Simulation summary

At the LAK on r2SCAN geometries level, an H on metal at interstitial H (charge -1) in a-InGaZnO4 (cooling rate 3 K/ps) (remark: such values missed their lab check, which had only other elements; a learned potential made the glass; most sites include a lasting rearrangement of the glass; most sites probably have a lower form) shows a mean magnitude of the ²H quadrupolar coupling constant C_Q over 28 sites of 0.055 MHz, a smallest absolute ²H quadrupole coupling constant C_Q among 28 sites of 0.029 MHz, a ²H C_Q magnitude (max. of 28 sites) of 0.082 MHz, a variability (1 SD) in the magnitude of the ²H QCC (C_Q) across 28 sites of 0.017 MHz, a size of the quadrupole coupling C_Q of ²H (mean over the 6 sites where it's bonded to 1 Ga and 1 Zn) of 0.066 MHz and a size of the quadrupole coupling C_Q of ²H (mean over the 3 sites where it's bonded to 1 In and 1 Ga) of 0.060 MHz.